Na2SiS3 [P2_1/c, no. 14] by HSE06 => theoretical E_g 4.59 eV
BaAlNpO6 [P312, no. 149] by r2SCAN shifted to the HSE06 gap => refractive index in the long-wavelength limit 2.01, ε_∞ 4.04, refractive index at a wavelength of 589 nm 2.09, birefringence Δn at long wavelengths 0.121, birefringence Δn at 589 nm 0.145, ν_d 15
C4H10K2O12P4Zn2 [P-1, no. 2] by r2SCAN+rVV10 => K/μ 1.83, longitudinal wave velocity 5.09 km/s, shear wave velocity 2.86 km/s, Debye velocity 3.19 km/s, Debye temperature 427 K, κ_min 1.2 W m-1 K-1
BaAg4Ge [Cmcm, no. 63] by r2SCAN => bandwidth of hyperbolic dispersion 0.00 eV, average interband contribution to Im(ε) in the 800–2500 nm range 40
Na2AgUSe4 [P2/m] by r2SCAN+rVV10 => mean Bader atomic volume of sodium 9.4 Å3, mean Bader atomic volume of silver 19.1 Å3, mean Bader atomic volume of uranium 20.0 Å3, mean Bader atomic volume of selenium 33.8 Å3
NiSnF6·6H2O [R-3] by r2SCAN+U+rVV10 shifted to the HSE06 gap => refractive index in the long-wavelength limit 1.42, ε_∞ 2.01, refractive index at a wavelength of 589 nm 1.43, birefringence Δn at long wavelengths 0.019, birefringence Δn at 589 nm 0.019, ν_d 76
Eu3In2P4 [Pnnm, no. 58] by r2SCAN+rVV10 => CIELAB lightness 63, colour parameter a* 0.00, colour coordinate b* -8, chroma C* 8
Au2RhIn [P4/mmm, no. 123] by r2SCAN => gold 5d occupation number per atom 9.7, centre of gravity of the occupied Au 5d states with respect to the Fermi energy -4.70 eV, rhodium 4d occupation number per atom 8.6, centre of gravity of the occupied Rh 4d states with respect to the Fermi energy -1.79 eV, indium 5s occupation number per atom 1.2, centre of gravity of the occupied In 5s states with respect to the Fermi energy -6.23 eV
YNiSn [Pnma, no. 62] by r2SCAN => ħω_p 3.50 eV, √⟨v_F²⟩ 4.24 ×10⁵ m/s, ρ_0 × λ 17.9 ×10⁻¹⁶ Ω m², lowest Drude plasma frequency 3.07 eV, max. plasma freq. 4.21 eV, best-axis ρλ 12.0 ×10⁻¹⁶ Ω m²
Y2Pt5Cu5 [Pmmm, no. 47] by r2SCAN => Y 4d projected DOS at the Fermi level (states/eV per Y atom) 0.48, Pt 5d projected DOS at the Fermi level (states/eV per Pt atom) 0.31, Cu 3d projected DOS at the Fermi level (states/eV per Cu atom) 0.11
CuCoF4 [I4/mcm] by r2SCAN+U => width of the fully spin-polarized energy window below the VBM 0.03 eV, conduction band edge splitting ΔE_c between spin channels 2.46 eV
CaAu2Zn3 [P6/mmm, no. 191] by r2SCAN => minimum Au–Zn interatomic distance 2.68 Å, minimum Ca–Au interatomic distance 3.12 Å
GdPdZn [P-62m, no. 189] by r2SCAN => mean Bader atomic volume of gadolinium 17.9 Å3, mean Bader atomic volume of palladium 23.9 Å3, mean Bader atomic volume of zinc 17.8 Å3
Ba3Cu2Ga9 [Immm, no. 71] by r2SCAN => bare Drude plasma energy 3.37 eV, smallest principal Drude plasma energy ħω_p 2.99 eV, lowest plasmon energy 11.56 eV, LSPR quality factor −ε′/ε″ (λ = 633 nm) 0.11, α_s (opaque sample) 39 %, visible light transmittance of a 10 nm film 18 %
La4As2SeS [Imma] by r2SCAN+rVV10 => electric field gradient (EFG) V_zz at selenium nuclei 1.61 ×10²¹ V/m², electric field gradient asymmetry η at the selenium nucleus 0.26, electric field gradient (EFG) V_zz at sulfur nuclei 0.64 ×10²¹ V/m², electric field gradient asymmetry η at the sulfur nucleus 0.19, size of the S NMR quadrupolar coupling C_Q 1.07 MHz, S NQR frequency ν_NQR (highest line) 0.538 MHz
ZnMnSn2O6 [R3, no. 146] by r2SCAN+U => rate of change of the band gap with pressure 6.1 meV/GPa, theoretical hydrostatic deformation potential of the gap (dE_g/dlnV) -0.95 eV, theoretical direct band gap deformation potential ∂E_g,dir/∂ln V -0.96 eV, logarithmic derivative of the magnetic moment with respect to volume 0.03, bulk modulus under hydrostatic loading 157 GPa